DFT results

InGaZnO4 (amorphous, low density, 4.75 g/cm³), Ga atom (neighbours O at 1.81, 1.82 and 1.83 Å; nearest metal In at 3.14 Å; 1.89 Å from the defect) at an O vacancy (charge +1; the missing O was bonded to 2 In and 1 Ga; nearest metals Ga at 1.9 Å, In at 2.0 Å, In at 2.5 Å, Ga at 3.3 Å and In at 3.7 Å) / LAK on r2SCAN geometries (remark: a learned potential made the glass; this form is never the stable one in HSE06) / site-projected s spin magnetisation (PAW sphere) 0.025 electrons / l = 1 projected spin population in the atom's PAW augmentation sphere 0.050 electrons / atomic d spin population ρ_d within the PAW radius 0.013 electrons
non-crystalline In2O3, O atom (neighbours In at 2.08 Å (which has 5 O), In at 2.21 Å (6 O), In at 2.27 Å (4 O), In at 2.35 Å (6 O); 3.32 Å from the defect) at an O vacancy (charge +1; the missing O was bonded to 3 In; nearest metals In at 2.0 Å, In at 2.1 Å, In at 2.5 Å, In at 3.4 Å and In at 3.7 Å) / HSE06 on r2SCAN geometries (remark: a learned potential made the glass; this form is never the stable one in HSE06) / site-projected s spin magnetisation (PAW sphere) 0.005 electrons / l = 1 projected spin population in the atom's PAW augmentation sphere 0.065 electrons
In-Zn-O in the amorphous phase (In:Zn at. ratio 1:5), Zn atom (neighbours O at 1.91, 1.96, 2.01 and 2.02 Å; nearest metal In at 2.86 Å; 4.79 Å from the defect) at an O vacancy (charge +1; the missing O was bonded to 4 Zn; nearest metals Zn at 1.8 Å, Zn at 2.1 Å, Zn at 2.3 Å, Zn at 2.6 Å and Zn at 3.6 Å) / LAK on r2SCAN geometries (remark: a learned potential made the glass; it may ionize in a larger cell; this form is never the stable one in HSE06) / site-projected s spin magnetisation (PAW sphere) 0.004 electrons / l = 1 projected spin population in the atom's PAW augmentation sphere 0.003 electrons / atomic d spin population ρ_d within the PAW radius 0.002 electrons
amorphous InGaZnO_x (In/Ga/Zn molar ratio 1/3/2), O atom (neighbours Ga at 1.83 Å (which has 3 O), Ga at 1.87 Å (4 O), Zn at 1.99 Å (4 O); 2.79 Å from the defect) at an O vacancy (charge +1; the missing O was bonded to 3 Ga; nearest metals Ga at 1.7 Å, Ga at 1.7 Å, Zn at 3.1 Å, Ga at 3.3 Å and Zn at 3.3 Å) / HSE06 on r2SCAN geometries (remark: a learned potential made the glass; this form is never the stable one in HSE06) / site-projected s spin magnetisation (PAW sphere) 0.004 electrons / l = 1 projected spin population in the atom's PAW augmentation sphere 0.048 electrons
non-crystalline Ga2O3, O atom (neighbours Ga at 2.11 Å (which has 5 O), Ga at 2.13 Å (5 O), Ga at 2.24 Å (6 O); H at 0.979 Å; 0.98 Å from the defect) at interstitial H (charge 0; as a hydroxyl; nearest metals Ga at 2.2 Å, Ga at 2.6 Å, Ga at 2.7 Å, Ga at 2.7 Å and Ga at 2.7 Å) / DFT-r2SCAN (remark: a learned potential made the glass; this form is never the stable one in HSE06) / site-projected s spin magnetisation (PAW sphere) 0.004 electrons / l = 1 projected spin population in the atom's PAW augmentation sphere 0.051 electrons
Ga-Zn-O in the amorphous phase (Ga:Zn at. ratio 1:2), Zn atom (neighbours O at 1.92, 1.97, 2.03 and 2.03 Å; nearest metal Zn at 2.85 Å; 5.23 Å from the defect) at an O vacancy (charge +1; the missing O was bonded to 1 Ga and 3 Zn; nearest metals Ga at 2.0 Å, Zn at 2.2 Å, Zn at 2.3 Å, Zn at 2.7 Å and Zn at 3.3 Å) / DFT-r2SCAN (remark: a learned potential made the glass; this form is never the stable one in HSE06) / site-projected s spin magnetisation (PAW sphere) 0.002 electrons / l = 1 projected spin population in the atom's PAW augmentation sphere 0.001 electrons / atomic d spin population ρ_d within the PAW radius 0.000 electrons
amorphous InGaZnO_x (In/Ga/Zn molar ratio 5/1/6), In atom (neighbours O at 2.10, 2.13, 2.17, 2.20 and 2.22 Å; nearest metal Zn at 2.99 Å; 2.16 Å from the defect) at an O vacancy holding one H (charge 0; as H on metal; the missing O was bonded to 1 In and 3 Zn; nearest metals Zn at 1.9 Å, Zn at 2.0 Å, In at 2.2 Å, Zn at 2.2 Å and Zn at 3.1 Å) / DFT-r2SCAN (remark: a learned potential made the glass; it may ionize in a larger cell; this form is never the stable one in HSE06) / site-projected s spin magnetisation (PAW sphere) 0.005 electrons / l = 1 projected spin population in the atom's PAW augmentation sphere 0.003 electrons / atomic d spin population ρ_d within the PAW radius 0.002 electrons
amorphous In-Ga oxide (In:Ga = 1:2), Ga atom (neighbours O at 1.82, 1.88, 1.90 and 1.93 Å; H at 2.04 Å; nearest metal Ga at 2.87 Å; 2.04 Å from the defect) at interstitial H (charge 0; as H on metal; nearest metals Ga at 2.0 Å, Ga at 2.7 Å, Ga at 2.8 Å, Ga at 3.0 Å and Ga at 3.1 Å) / HSE06 on r2SCAN geometries (remark: a learned potential made the glass; this form is never the stable one in HSE06) / site-projected s spin magnetisation (PAW sphere) -0.006 electrons / l = 1 projected spin population in the atom's PAW augmentation sphere 0.007 electrons / atomic d spin population ρ_d within the PAW radius 0.019 electrons
In-Zn-O in the amorphous phase (In:Zn at. ratio 1:3), Zn atom (neighbours O at 1.91, 1.98, 1.99 and 2.05 Å; H at 2.24 Å; nearest metal Zn at 2.70 Å; 2.24 Å from the defect) at interstitial H (charge 0; as H on metal; nearest metals Zn at 1.7 Å, Zn at 2.0 Å, Zn at 2.2 Å, Zn at 2.7 Å and Zn at 2.8 Å) / DFT-r2SCAN (remark: a learned potential made the glass; the structure isn't a minimum in HSE06; this form is never the stable one in HSE06) / site-projected s spin magnetisation (PAW sphere) -0.004 electrons / l = 1 projected spin population in the atom's PAW augmentation sphere -0.004 electrons / atomic d spin population ρ_d within the PAW radius 0.005 electrons
amorphous InGaZnO_x (In/Ga/Zn molar ratio 1/4/1), O atom (neighbours Ga at 1.88 Å (which has 5 O), Ga at 1.89 Å (4 O), Ga at 1.90 Å (3 O); 2.93 Å from the defect) at an O vacancy (charge +1; the missing O was bonded to 1 In and 2 Ga; nearest metals Ga at 1.8 Å, Ga at 2.0 Å, In at 3.1 Å, Ga at 3.2 Å and Zn at 3.3 Å) / LAK on r2SCAN geometries (remark: a learned potential made the glass; this form is never the stable one in HSE06) / site-projected s spin magnetisation (PAW sphere) 0.007 electrons / l = 1 projected spin population in the atom's PAW augmentation sphere 0.042 electrons
amorphous InGaZnO_x (In/Ga/Zn molar ratio 1/3/6), Zn atom (neighbours O at 1.88, 1.96, 2.03 and 2.06 Å; nearest metal Zn at 2.80 Å; 2.29 Å from the defect) at an O vacancy (charge +1; the missing O was bonded to 1 Ga and 3 Zn; nearest metals Zn at 1.8 Å, Zn at 2.1 Å, Zn at 2.3 Å, Ga at 2.7 Å and Zn at 2.9 Å) / LAK on r2SCAN geometries (remark: a learned potential made the glass; this form is never the stable one in HSE06) / site-projected s spin magnetisation (PAW sphere) -0.002 electrons / l = 1 projected spin population in the atom's PAW augmentation sphere -0.002 electrons / atomic d spin population ρ_d within the PAW radius 0.004 electrons
amorphous In-Ga oxide (In:Ga = 1:1), In atom (neighbours O at 2.06, 2.11, 2.15, 2.20, 2.23 and 2.43 Å; nearest metal In at 3.30 Å; 4.75 Å from the defect) at an O vacancy (charge +1; the missing O was bonded to 2 In and 1 Ga; nearest metals Ga at 1.7 Å, In at 1.9 Å, In at 2.7 Å, Ga at 3.1 Å and Ga at 3.3 Å) / LAK on r2SCAN geometries (remark: a learned potential made the glass; this form is never the stable one in HSE06) / site-projected s spin magnetisation (PAW sphere) 0.001 electrons / l = 1 projected spin population in the atom's PAW augmentation sphere 0.001 electrons / atomic d spin population ρ_d within the PAW radius 0.000 electrons
amorphous InGaZnO_x (In/Ga/Zn molar ratio 1/1/2), Zn atom (neighbours O at 1.89, 1.98 and 1.98 Å; nearest metal Ga at 2.75 Å; 1.84 Å from the defect) at an O vacancy (charge +1; the missing O was bonded to 1 In, 1 Ga and 2 Zn; nearest metals Zn at 1.8 Å, Ga at 1.9 Å, In at 2.2 Å, Zn at 2.4 Å and In at 3.4 Å) / LAK on r2SCAN geometries (remark: a learned potential made the glass; it may ionize in a larger cell; this form is never the stable one in HSE06) / site-projected s spin magnetisation (PAW sphere) 0.010 electrons / l = 1 projected spin population in the atom's PAW augmentation sphere 0.025 electrons / atomic d spin population ρ_d within the PAW radius 0.018 electrons
amorphous In-Ga oxide (In:Ga = 1:5), O atom (neighbours Ga at 1.84 Å (which has 4 O), Ga at 1.84 Å (3 O), In at 2.19 Å (6 O); 2.59 Å from the defect) at an O vacancy (charge +1; the missing O was bonded to 3 Ga; nearest metals Ga at 1.7 Å, Ga at 1.8 Å, Ga at 2.3 Å, Ga at 2.7 Å and Ga at 3.4 Å) / LAK on r2SCAN geometries (remark: a learned potential made the glass; the structure isn't a minimum in HSE06; this form is never the stable one in HSE06) / site-projected s spin magnetisation (PAW sphere) 0.006 electrons / l = 1 projected spin population in the atom's PAW augmentation sphere 0.062 electrons
In-Zn-O in the amorphous phase (In:Zn at. ratio 5:1), In atom (neighbours O at 2.09, 2.11, 2.12, 2.15 and 2.17 Å; nearest metal In at 3.13 Å; 4.98 Å from the defect) at an O vacancy (charge +1; the missing O was bonded to 1 In and 2 Zn; nearest metals Zn at 1.8 Å, In at 2.0 Å, Zn at 2.3 Å, In at 3.1 Å and In at 3.6 Å) / HSE06 on r2SCAN geometries (remark: a learned potential made the glass; it may ionize in a larger cell; this form is never the stable one in HSE06) / site-projected s spin magnetisation (PAW sphere) 0.002 electrons / l = 1 projected spin population in the atom's PAW augmentation sphere 0.002 electrons / atomic d spin population ρ_d within the PAW radius 0.001 electrons
amorphous In-Ga-Zn oxide (In:Ga:Zn = 4:2:3), O atom (neighbours In at 2.07 Å (which has 4 O), In at 2.08 Å (5 O), In at 2.10 Å (6 O); 3.32 Å from the defect) at an O vacancy (charge +1; the missing O was bonded to 3 In; nearest metals In at 2.1 Å, In at 2.1 Å, In at 2.5 Å, Zn at 2.9 Å and In at 3.3 Å) / HSE06 on r2SCAN geometries (remark: a learned potential made the glass; it may ionize in a larger cell; this form is never the stable one in HSE06) / site-projected s spin magnetisation (PAW sphere) 0.008 electrons / l = 1 projected spin population in the atom's PAW augmentation sphere 0.049 electrons
amorphous InGaZnO_x (In/Ga/Zn molar ratio 2/1/1), In atom (neighbours O at 2.06, 2.09, 2.15, 2.22 and 2.57 Å; nearest metal Ga at 3.23 Å; 4.42 Å from the defect) at an O vacancy (charge +1; the missing O was bonded to 3 In and 1 Zn; nearest metals In at 2.0 Å, Zn at 2.1 Å, In at 2.3 Å, In at 2.3 Å and In at 3.7 Å) / LAK on r2SCAN geometries (remark: a learned potential made the glass; it may ionize in a larger cell; this form is never the stable one in HSE06) / site-projected s spin magnetisation (PAW sphere) 0.011 electrons / l = 1 projected spin population in the atom's PAW augmentation sphere 0.006 electrons / atomic d spin population ρ_d within the PAW radius 0.000 electrons
Ga-Zn-O in the amorphous phase (Ga:Zn at. ratio 1:1), Zn atom (neighbours O at 1.98, 1.99, 2.02 and 2.09 Å; nearest metal Ga at 2.98 Å; 4.38 Å from the defect) at an O vacancy (charge +1; the missing O was bonded to 4 Zn; nearest metals Zn at 1.9 Å, Zn at 1.9 Å, Zn at 2.1 Å, Zn at 2.8 Å and Ga at 3.3 Å) / HSE06 on r2SCAN geometries (remark: a learned potential made the glass; this form is never the stable one in HSE06) / site-projected s spin magnetisation (PAW sphere) 0.003 electrons / l = 1 projected spin population in the atom's PAW augmentation sphere 0.001 electrons / atomic d spin population ρ_d within the PAW radius 0.001 electrons
amorphous In-Zn oxide (In:Zn = 1:1), In atom (neighbours O at 2.08, 2.12, 2.19, 2.21, 2.37 and 2.61 Å; nearest metal Zn at 2.96 Å; 5.15 Å from the defect) at an O vacancy (charge +1; the missing O was bonded to 3 In and 1 Zn; nearest metals In at 2.1 Å, In at 2.5 Å, Zn at 2.6 Å, In at 2.9 Å and Zn at 3.4 Å) / HSE06 on r2SCAN geometries (remark: a learned potential made the glass; it may ionize in a larger cell; this form is never the stable one in HSE06) / site-projected s spin magnetisation (PAW sphere) 0.007 electrons / l = 1 projected spin population in the atom's PAW augmentation sphere 0.004 electrons / atomic d spin population ρ_d within the PAW radius 0.001 electrons
amorphous Ga-Zn oxide (Ga:Zn = 2:1), O atom (neighbours Ga at 1.82 Å (which has 4 O), Ga at 1.84 Å (3 O), Zn at 2.03 Å (4 O); 3.14 Å from the defect) at an O vacancy holding one H (charge 0; as H on metal; the missing O was bonded to 3 Ga; nearest metals Ga at 1.6 Å, Ga at 1.9 Å, Ga at 2.1 Å, Ga at 3.6 Å and Ga at 3.6 Å) / DFT-r2SCAN (remark: a learned potential made the glass; this form is never the stable one in HSE06) / site-projected s spin magnetisation (PAW sphere) 0.003 electrons / l = 1 projected spin population in the atom's PAW augmentation sphere 0.046 electrons
amorphous InGaZnO_x (In/Ga/Zn molar ratio 2/3/1), Ga atom (neighbours O at 1.81, 1.81 and 1.83 Å; nearest metal Ga at 3.12 Å; 1.88 Å from the defect) at an O vacancy holding one H (charge 0; as H on metal; the missing O was bonded to 1 In and 2 Ga; nearest metals Ga at 1.8 Å, Ga at 1.9 Å, In at 2.2 Å, Ga at 3.5 Å and Ga at 3.8 Å) / HSE06 on r2SCAN geometries (remark: a learned potential made the glass; this form is never the stable one in HSE06) / site-projected s spin magnetisation (PAW sphere) 0.020 electrons / l = 1 projected spin population in the atom's PAW augmentation sphere 0.046 electrons / atomic d spin population ρ_d within the PAW radius 0.012 electrons
Ga-Zn-O in the amorphous phase (Ga:Zn at. ratio 5:1), Ga atom (neighbours O at 1.84, 1.86, 1.87 and 1.95 Å; nearest metal Ga at 2.96 Å; 3.73 Å from the defect) at an O vacancy (charge +1; the missing O was bonded to 3 Ga; nearest metals Ga at 1.7 Å, Ga at 1.8 Å, Ga at 2.3 Å, Ga at 3.4 Å and Ga at 3.4 Å) / LAK on r2SCAN geometries (remark: a learned potential made the glass; this form is never the stable one in HSE06) / site-projected s spin magnetisation (PAW sphere) 0.002 electrons / l = 1 projected spin population in the atom's PAW augmentation sphere 0.002 electrons / atomic d spin population ρ_d within the PAW radius 0.001 electrons
Ga-Zn-O in the amorphous phase (Ga:Zn at. ratio 1:5), Ga atom (neighbours O at 1.81, 1.84, 1.87 and 1.89 Å; nearest metal Zn at 2.84 Å; 4.74 Å from the defect) at an O vacancy (charge +1; the missing O was bonded to 1 Ga and 2 Zn; nearest metals Zn at 1.5 Å, Zn at 1.8 Å, Ga at 2.9 Å, Zn at 3.0 Å and Zn at 3.5 Å) / DFT-r2SCAN (remark: a learned potential made the glass; it may ionize in a larger cell; this form is never the stable one in HSE06) / site-projected s spin magnetisation (PAW sphere) 0.004 electrons / l = 1 projected spin population in the atom's PAW augmentation sphere 0.003 electrons / atomic d spin population ρ_d within the PAW radius 0.000 electrons